DFT results

crystal & system & method & remark & result \\
\hline
the reaction Rh(cod)(Cp)* → Rh(cyclo[CCHCHCHCH])(cod)* + H* on Rh(211) precovered with 1.1 (Cp) per nm² & 1.78 nm² cell, cod: 1,5-cyclooctadiene & harmonic transition-state theory on r²SCAN+rVV10//rev-vdW-DF2 & the same calculation in rev-vdW-DF2 missed its lab check on clean surfaces' barriers; an adsorbate's ring lies on the surface, and has nearly left its metal; the slab's lower magnetic state isn't used; may be too fast, as any rise to the separated fragments isn't counted & log10 k_f(200 °C) in s⁻¹ 10.0; log10 k_f(300 °C) in s⁻¹ 10.7; log10 k_f(400 °C) in s⁻¹ 11.1 \\
dissociation of adsorbed CF2C(O)O into adsorbed CFC(O)O and F on Ir(100) & - & harmonic transition-state theory on RPBE//rev-vdW-DF2 & - & log10 k_f(200 °C) in s⁻¹ 10.1; log10 k_f(300 °C) in s⁻¹ 10.7; log10 k_f(400 °C) in s⁻¹ 11.2; log10 of the reverse rate coefficient in s⁻¹ per surface site at 300 °C, for unit coverages of the reacting species 4.1 \\
MoOF4* dissociation to MoF4* + O* on H/Mo(110) with 10.7 H atoms/nm² & 1.12 nm² surface supercell & harmonic transition-state theory on optB88-vdW//rev-vdW-DF2 & the same calculation in rev-vdW-DF2 missed its lab check on clean surfaces' barriers; may be too fast, as any rise to the separated fragments isn't counted & log10 k_f(200 °C) in s⁻¹ 10.6; log10 k_f(300 °C) in s⁻¹ 11.0; log10 k_f(400 °C) in s⁻¹ 11.3; log10 of the probability of reaction per impinging gas molecule at 300 °C, provided the layer does not block it 0.0 \\
Si2H6* → 2 SiH3* at the Ni/Si-terminated NiSi(111) surface covered beforehand by 8.6 CO per square nanometre & 1.16 nm² surface supercell & harmonic transition-state theory on rev-vdW-DF2 & this method missed its lab check on clean surfaces' barriers; the surface itself rearranges; the saddle has no imaginary mode on a rigid slab; the layer rearranges into a higher form than its reference, and a lower one may exist; DFT didn't follow the whole path & log10 k_f(200 °C) in s⁻¹ -10.8; log10 k_f(300 °C) in s⁻¹ -7.2; log10 k_f(400 °C) in s⁻¹ -4.6 \\
splitting of surface-bound N(CH3)2 into adsorbed CH3NCH2 and one hydrogen adatom on the silicon-terminated (110) face of Mo3Si precovered with 8.9 carbon atoms per square nanometer & 1.35 nm² surface supercell & harmonic transition-state theory on rev-vdW-DF2 & this method missed its lab check on clean surfaces' barriers; the surface itself rearranges; the barrier may be too high, as the path starts above the reactants' lowest state; the layer rearranges into a higher form than its reference, and a lower one may exist; may include a further rebuilding of the surface & log10 k_f(200 °C) in s⁻¹ -1.6; log10 k_f(300 °C) in s⁻¹ 0.8; log10 k_f(400 °C) in s⁻¹ 2.5; log10 of the reverse rate coefficient in s⁻¹ per surface site at 300 °C, for unit coverages of the reacting species 5.0 \\
CH3CH2CH2C* → CH3CH2CHC* + H* on the Si/Ti-terminated C54-TiSi2(131) surface (lattice parameters a < b < c) & - & harmonic transition-state theory on rev-vdW-DF2 & this method missed its lab check on barriers & log10 k_f(200 °C) in s⁻¹ 7.8; log10 k_f(300 °C) in s⁻¹ 8.9; log10 k_f(400 °C) in s⁻¹ 9.6; log10 of the reverse rate coefficient in s⁻¹ per surface site at 300 °C, for unit coverages of the reacting species 8.9 \\
surface dissociation step Hf(NH)I3* + * → Hf(NH)I2* + I* on Hf/N-terminated HfN(100) & - & harmonic transition-state theory on rev-vdW-DF2 & this method missed its lab check on barriers & log10 k_f(200 °C) in s⁻¹ 5.9; log10 k_f(300 °C) in s⁻¹ 7.1; log10 k_f(400 °C) in s⁻¹ 7.9; log10 of the reverse rate coefficient in s⁻¹ per surface site at 300 °C, for unit coverages of the reacting species 11.3 \\
the reaction HCOOH* → COOH* + H* on Ru(10-15) precovered with 2.2 tmm per nm² & 1.35 nm² cell, tmm: trimethylenemethane & harmonic transition-state theory on r²SCAN+rVV10//rev-vdW-DF2 & the same calculation in rev-vdW-DF2 missed its lab check on clean surfaces' barriers; the layer rearranges into a lower form than its reference; an adsorbed state may be short-lived; the layer has a lower arrangement that the search missed; the barrier may be too high, as the path starts above the reactants' lowest state; counts from the reactant's rearranged layer; the top may be too high, as its layer is in a higher form than the reactant's; the search may have missed a lower arrangement of the layer & log10 k_f(200 °C) in s⁻¹ 7.5; log10 k_f(300 °C) in s⁻¹ 8.5; log10 k_f(400 °C) in s⁻¹ 9.2 \\